Task: estimate the HISS result for the (P_Si + Ge_Si) complex in β-N₄Si₃ (space group #176) (net spin 1 μB at charge 0 and 0 μB at charge -1, in a metastable form at charge -1) (remark: one charge is never the lowest (negative U); from an extrapolated curve; such barriers missed their lab check, and real ones can be far lower).
Answer: classical h⁺ capture barrier (CCD curve crossing, q_initial = -1) 2.30 eV

Q: What does transition-state theory on r2SCAN+rVV10 give for the reaction O-H* + O-Ti(OiPr)3* → (O)2Ti(OiPr)2* + iPrOH (later ligand exchange; following O-H* + Ti(OiPr)4 → O-Ti(OiPr)3* + iPrOH; the grafted Ti is bonded to two O of the surface) on hydroxylated monoclinic HfO₂(1̄11) surface with terminal and bridging OH densities of 2.3 and 2.3 nm⁻², respectively (1.31 nm² cell) (remark: this method missed its lab check on barriers; a higher saddle may lie on the way; a lower path may exist; the products lie above the transition state)?
A: The log₁₀ of the first-order rate constant for barrier crossing at 100 °C, in s⁻¹ is -5.6, the log₁₀ of the first-order rate constant for barrier crossing at 200 °C, in s⁻¹ is -1.8, the log₁₀ of the first-order rate constant for barrier crossing at 300 °C, in s⁻¹ is 0.7 and the log₁₀ of the first-order rate constant for barrier crossing at 400 °C, in s⁻¹ is 2.4.

Task: estimate the DFT-r2SCAN result for an O atom (bonded to 2 In and 1 Zn; 2.35 Å from the defect) at an O vacancy holding one H (charge -1; as H on metal; the missing O was bonded to 2 In and 2 Zn; nearest metals Zn at 1.7 Å, In at 2.2 Å, Zn at 2.3 Å, In at 2.6 Å and Zn at 3.7 Å) in a-InGaZnO (In:Ga:Zn = 3:1:1) (remark: not checked against measurements; a learned potential made the glass; it may ionize in a larger cell; metals trap two of the electrons, and in HSE06 such forms are almost never as stable as charge +1; without the cell's charged background, about 0.2 eV higher per unit of positive charge; with the core hole its sign may differ).
Answer: initial-state O 1s binding energy relative to the average for oxygen in the defect-free film 0.04 eV and defect-induced initial-state shift in the O 1s binding energy of the same atom 0.12 eV

Q: What does PBEsol on HSE06 geometries give for the (C_N + C_N) complex in 2H-AlN (charge +1, spin 1/2, about Cs symmetry, nucleus: Al with 2 N at 1.82 Å and 2 C at 1.87 to 1.97 Å, 1.87 Å from the atom with the most spin) (remark: this charge is never the stable one)?
A: The e²qQ/h of ²⁷Al is 15.5 MHz and the site spin magnetisation (Voronoi-cell integration) is 0.001 electrons.

Task: estimate the r2SCAN+rVV10 result for CoCp(CO)2 adsorbed on α-cristobalite SiO2(101) with 4.9 F per nm² (coverage 0.61 per nm², intact).
Answer: shortest nonbonded distance from O of the adsorbed species to Si of the substrate surface 3.36 Å, largest change in Co–C bond distance upon adsorption 0.032 Å and largest C-C bond length change, adsorbed minus free molecule 0.017 Å

Q: What does harmonic transition-state theory on optB88-vdW//rev-vdW-DF2 give for the reaction Al(dmap)(CH3)* → Al(dmap)* + CH3* on Al/Ni-terminated NiAl(110) precovered with 3.2 Al(CH3) per nm² (0.94 nm² cell, dmap: 1-dimethylamino-2-propoxide) (remark: the same calculation in rev-vdW-DF2 missed its lab check on clean surfaces' barriers)?
A: The log10 of the rate constant of the forward reaction in s⁻¹ at 200 °C is 1.3, the log10 of the rate constant of the forward reaction in s⁻¹ at 300 °C is 3.4, the log10 of the rate constant of the forward reaction in s⁻¹ at 400 °C is 4.8 and the 300 °C reverse rate constant per site at unit coverages, log10(k/s⁻¹) is 9.3.

Q: What does DFT-r2SCAN give for the (Si_Zr + Nb_Zr) complex in monoclinic O₂Zr (charge +1, C1 symmetry, local vibrational mode: the 2nd highest of 2, mainly a stretch of O-Si) (remark: its lab check passed, but had no case like this)?
A: The change in harmonic wavenumber when the defect's silicon-28 atom is replaced by silicon-30 is -7.4 cm-1 and the harmonic wavenumber shift Δν for ¹⁸O-for-¹⁶O substitution at one oxygen atom 1.65 Å from the defect's silicon is -28.8 cm-1.

Q: What does r2SCAN+rVV10 on rev-vdW-DF2 geometries give for an ordered monolayer of the alkene C8H8 (Si-H* + R-CH=CH2 → Si-CH2CH2R*, R = phenyl) on H–Si(110) (one H on each surface Si) (4.79 molecules per nm², 2 per cell) (remark: not checked against measurements)?
A: The monolayer formation energy per molecule from the uncoated substrate and the vapor (negative values favorable) is -1.69 eV.

Task: estimate the DFT-HSE06 result for interstitial H near the interface of pseudomorphic Si on Si0.75Ge0.25(001) (4.1 Å into the Si from interface 1, bonded to 2 Si at charge +1, bonded to 1 Si at charge -1) (remark: one site in one model; a metastable level; this method missed its lab check).
Answer: (+1/0) charge transition level above the VBM of Si₀.₇₅Ge₀.₂₅ 0.69 eV, distance below the Si₀.₇₅Ge₀.₂₅ CBM of the Fermi level at which charge states +1 and 0 have equal formation energy 0.32 eV, ε(+1/0) − E_VBM, Si 0.85 eV, trap level depth Ec − Et for the +1/0 transition, relative to Ec of silicon 0.13 eV, (0/-1) charge transition level above the VBM of Si₀.₇₅Ge₀.₂₅ 0.47 eV and distance below the Si₀.₇₅Ge₀.₂₅ CBM of the Fermi level at which charge states 0 and -1 have equal formation energy 0.54 eV

Q: What does rev-vdW-DF2 give for the reaction MoO2(acac)2* → MoO(acac)2* + O* on Mo(110) precovered with 5.7 CH3 per nm² (1.75 nm² cell, acac: acetylacetonate) (remark: this method missed its lab check on clean surfaces' barriers; no saddle, and the path may rise further)?
A: The energy barrier of the proposed pathway from the adsorbed reactant is 0.28 eV and the apparent barrier along the proposed path, referenced to the gas-phase reactant is -3.59 eV.

Task: estimate the collision-limit rate theory on CCSD(T)//ωB97X-D3(BJ) result for the vapor-phase ligand metathesis of TaH(CH₃)₃Cl with BH₃ giving TaH₂(CH₃)₃ and BH₂Cl (remark: not checked against measurements; no saddle was found, and the real rate may be far lower; the pair may be trapped as a complex).
Answer: log10 k∞ at 100 °C (upper limit, k∞ in cm³ molecule⁻¹ s⁻¹) -20.0, log10 k∞ at 200 °C (upper limit, k∞ in cm³ molecule⁻¹ s⁻¹) -17.4, log10 k∞ at 300 °C (upper limit, k∞ in cm³ molecule⁻¹ s⁻¹) -15.7 and log10 k∞ at 400 °C (upper limit, k∞ in cm³ molecule⁻¹ s⁻¹) -14.5

Q: What does DFT-r2SCAN give for the 11 non-hydroxyl O atoms (those within 4 Å of the defect) at interstitial H (charge -1; as a hydroxyl; nearest metals Ga at 2.5 Å, Ga at 2.6 Å, Ga at 3.1 Å, Ga at 3.1 Å and Ga at 3.2 Å) in Ga₂O₃ in the amorphous state (remark: not checked against measurements; a learned potential made the glass; metals trap two of the electrons; includes a lasting rearrangement of the glass; without the cell's charged background, about 0.2 eV higher per unit of positive charge)?
A: The site-averaged initial-state O 1s CLBE shift relative to the same sites without the defect is -0.18 eV.

Task: estimate the LAK on r2SCAN geometries result for an O atom (bonded to 3 In and 1 Zn; 3.23 Å from the defect) at an O vacancy holding two H (charge +2; as one H on metal and a hydroxyl; the missing O was bonded to 4 In; nearest metals In at 2.1 Å, In at 2.3 Å, In at 2.3 Å, In at 2.7 Å and Zn at 3.7 Å) in amorphous In-Zn oxide (In:Zn = 2:1) (remark: such values missed their lab check; a learned potential made the glass).
Answer: ¹⁷O quadrupole coupling C_Q (eQV_zz/h) 2.70 MHz

Q: What does HSE06 on r2SCAN+rVV10 geometries give for wurtzite AlN co-doped with Zn (16.7% of cation sites) and Si (16.7% of cation sites) ((0001) film at +1% biaxial strain, one quasi-random Al32Zn8Si8N48 cell, lowest unconstrained path found for polarization reversal in 48 formula units)?
A: The theoretical E_gap (at the transition state) is 3.7 eV.

Q: What does HSE06-D3(BJ)//r2SCAN+rVV10 with a ωB97M-V cluster correction give for the etch step (*Ge)Ge(OH)3 + H2O(g) + NH3(g) → *GeH + Ge(OH)4(g) + NH3(g) (H2O breaking the last Ge-Ge back bond, with NH3 as the proton's relay; once the site has reacted with 2 H2O) on germanium (100) surface in the 2×1 reconstruction with one hydrogen atom at each end of every dimer (1.28 nm² cell) (remark: r2SCAN+rVV10 missed its lab check on barriers; may include the relief of strain in an etched pit)?
A: The reverse activation energy relative to the adsorbed products is 0.53 eV.

Q: What does optB86b-vdW on r2SCAN geometries give for substitutional vanadium on the Ta site in N₅Ta₄ (space group #87) (rich limits set by the pure elements or spontaneous vacancies, ignoring other compounds) (remark: not checked against measurements)?
A: The solution energy of V under Ta-rich conditions, relative to bulk V is 0.32 eV and the solution energy of V under N-rich conditions, relative to bulk V is -2.24 eV.

Q: What does r2SCAN on r2SCAN+rVV10 geometries give for a Zr atom (in Cl3Zr; bonded to 3 Cl, and to 3 O of the surface) of the adsorbed product of the step O-H* + ZrCl4 → O-ZrCl3* + HCl on hydroxylated wurtzite-phase ZnO(101̄0) carrying 3.0 terminal and 3.0 bridging OH with 3.0 co-adsorbed H₂O per nm² (coverage 0.75 per nm²) (remark: the product may have lower forms)?
A: The Bader charge on Zr in the ground state is 2.56 e.

Q: What does DFT-r2SCAN give for N on O's site next to Si on Al's site in theta-Al2O3 (space group C2/m) (charge 0, at a 4-fold site of O, Cs symmetry, local vibrational mode: the only one, shared by the defect's N and Si) (remark: its lab check passed, but had no case like this)?
A: The change in harmonic wavenumber when the defect's silicon-28 atom is replaced by silicon-30 is -7.5 cm-1 and the harmonic ¹⁴N → ¹⁵N isotope shift for the defect N atom is -20.7 cm-1.

Task: estimate the DFT-r2SCAN result for an unsupported 0.2-nm-thick nanosheet with (100) faces, made of AlNb₃ (space group #223) (1 atomic layer, both faces Al/Nb-terminated, in a competing spin state with moments of up to 0.97 μB that sum to 0.97 μB) (remark: magnetic here, unlike the bulk, perhaps spuriously; functionals differ widely on its moments).
Answer: relative energy per cell of 3 atoms (reference spin state: largest moment 0.96 μB, sum of moments 0.96 μB) 0.00 eV

Q: What does DFT-HSE06 give for N on O's site near the interface of amorphous HfO2 on amorphous InGaZn4O7 (6.5 Å into the amorphous InGaZn4O7 from interface 2, at a site bonded to 1 Ga + 1 In + 2 Zn) (remark: one site in one model; this method missed its lab check)?
A: The isotropic 14N hyperfine splitting constant of the atom bearing the most spin density, in the +3 charge state is 24.0 MHz.

Task: estimate the ωB97M-V//ωB97X-D3(BJ) result for the gas-phase protolysis MoO2F2 + (CH3)3CNH2 → MoO2((CH3)3CNH)F + HF (remark: this method missed its lab check on transition metals' reaction enthalpies).
Answer: ΔH of reaction at 298 K 21.5 kJ/mol, ΔGr at 1 bar and 100 °C 32.0 kJ/mol, ΔGr at 1 bar and 200 °C 35.3 kJ/mol, ΔGr at 1 bar and 300 °C 38.5 kJ/mol and ΔGr at 1 bar and 400 °C 41.6 kJ/mol

Q: What does r2SCAN+rVV10 give for a lone Ta adatom on 1.5% biaxially compressed Cu(110)?
A: The adatom–Cu bond length (shortest) at the lowest-barrier diffusion transition state is 2.44 Å, the Δz from the clean surface's topmost atom, at the saddle point of the hop with the lowest activation energy is 1.04 Å, the Bader charge at the transition state of the lowest-barrier hop is 0.80 e and the unsigned Hirshfeld spin moment of the adatom in the transition state for the easiest hop is 0.65 Bohr magnetons.

Task: estimate the ωB97X-D3(BJ) result for TaHI₄ + H₂ → TaH₂I₃ + HI (gas-phase protonolysis).
Answer: activation entropy ΔS‡ at 298 K and 1 bar for the singlet pathway from isolated reactants -104.1 J/(mol K) and zero-point energy correction to the activation enthalpy from separated reactants (singlet pathway) 6.0 kJ/mol

Task: estimate the DFT-r2SCAN result for Ni at the hcp Ru Σ13 (314̄0)[0001] symmetric tilt boundary (substituting for Ru 3.2 Å from the boundary plane, one solute atom per 0.83 nm²) (remark: this method missed its lab check).
Answer: segregation energy from substitutional solution in bulk ruthenium (negative when the solute is bound) -0.19 eV